Calculations on a gallium-on-tin substitution in LiNbO3-type SnMnO3 (1 in 8) with DFT (PBEsol) (remark: doubtful) yield a density of states within about 0.4 eV of the Fermi energy of 0.195 states/eV per atom and a spin polarisation in the vicinity of the Fermi level of -7.66 %. With DFT (PBE), we obtain for the (010) surface of NbMnP (Pnma) (7.2 Å film) a γ_surf of 2.44 J m⁻². With DFT (PBEsol), we obtain for the (11-20) surface of ZnSiAsSb (R3m) (6.1 Å film) a density of states within about 0.2 eV of the Fermi energy of 0.449 states/eV per atom. Calculations on AlGaAsSb (R3m, rhombohedral) with DFT (PBEsol) yield an a of 4.171 angstrom and a c of 20.48 angstrom. With r2SCAN meta-GGA, we obtain for a bismuth-on-antimony substitution in AuSb2 (Pa-3, cubic) (1 in 16) an a of 6.747 angstrom, an average distance from the impurity site to the 4 nearest atoms of 2.895 angstrom and a ΔV/V (per-atom volumes) of 0.718 %. Calculations on an iodine-on-tellurium substitution (next to 3 W) in WTaTe4 (P-6m2, hexagonal) (25% I) with rev-vdW-DF2 yield an a of 3.619 angstrom, a c of 13.77 angstrom, an average distance from the impurity site to the 3 nearest atoms of 2.826 angstrom and a ΔV/V (per-atom volumes) of -0.644 %. With DFT-LDA, we obtain for a neutral interstitial hydrogen atom in WO3 (P4/nmm, tetragonal) (under -0.8% of biaxial strain in the (001) plane, 32-atom cell) a maximum host-atom displacement of 0.004 angstrom. Calculations on the (001) surface of open-framework Si (Si24) (6.3 Å film, hydrogen-capped) with HSE06 hybrid DFT yield a theoretical band gap of 1.36 eV. Experimentally, bulk Si (open-framework Si24, Cmcm) has a band gap of 1.3 eV (quasidirect).